r2SCAN predicts that a neutral missing Zn atom (VZn) in Zn2PBr (space group I-42d, no. 122) (supercell size: 32 atoms) has a mean outward displacement of first-shell atoms from the defect site of -0.688 Å and a maximum host-atom displacement Δr_max of 1.222 Å.

HSE06 predicts that MgBeSi2AsP3 (space group P1, no. 1) has a mean atomic volume of 19 Å³/atom.

SOGGA predicts that a neutral missing Na atom (VNa) (site 2 of 2) in NaYO2 (space group C2/c, no. 15) (32-site supercell, all Δμ = 0 relative to the elemental phases) (remark: doubtful: it includes the strain energy of another functional's geometry) has a defect formation energy of 3.9 eV.

r2SCAN gives the (001) surface plane of Pd5Se2 (space group C2/c, no. 15) (slab thickness = 13.6 Å) an average nearest-neighbor distance ⟨dNN⟩ of 2.448 Å, a film thickness measured between the outermost atomic centers of 13.15 Å and a minimum nearest-neighbour distance of 2.365 Å.

PBEsol predicts that the (11-20) surface plane of RuCo2Ag (space group P3m1, no. 156) (slab thickness = 7.9 Å) has a work function φ of 4.4 eV.

PBEsol gives ordered In0.25Al0.75Sb0.75As0.25 (space group P1, no. 1) (remark: doubtful) an average electron effective mass of 0.08 mₑ.

HSE06 gives the (0001) surface of SrCa8Pd6 (space group R-3) (12.0 Å film) a calculated VBM–CBM gap of 0.0 eV.

r2SCAN gives the (010) surface plane of BeZn3SeTe3 (space group Cm, no. 8) (slab thickness = 8.3 Å) a surface formation energy of 0.3 J/m2.